First-principles data

bare Rh(111) substrate, ordered monolayer of the carboxylic acid C12H25NO2 (R-COOH → RCOO* + ½ H2, R = 11-aminoundecyl), 4.02 molecules/nm², 1 per cell | rev-vdW-DF2 (remark: this kind of calculation missed its lab check; such changes were mostly too negative) | ΔΦ: -1.27 eV